Computed values

Si on Ga's site with added H near the interface of Si3N4 on the polar faces of Al0.25Ga0.75N, in Al0.25Ga0.75N, 3.2 Å from the metal-polar Al0.25Ga0.75N(0001)/Si3N4 interface (no. 1) by DFT-HSE06 (remark: one site in one model; shallow levels aren't counted; the passivant doesn't stay bonded at the defect; its depth differs with its charge) -> stable charge state q at EF = EV (Al0.25Ga0.75N) 2 e, stable charge state at the CBM of Al0.25Ga0.75N 0.00 e
oxygen vacancy near the Al2O3/Al0.25Ga0.75N(0001) interface, amorphous Al2O3 on Al0.25Ga0.75N(0001) (Ga face), interface no. 1, 3.1 Å from the interface into the Al2O3, site with 3 Al nearest neighbours by TASK (remark: one site in one model; shallow levels aren't counted; a lower structure may be missing) -> stable charge state q at EF = EV (Al0.25Ga0.75N) 2 e, stable charge state at the CBM of Al0.25Ga0.75N 0.00 e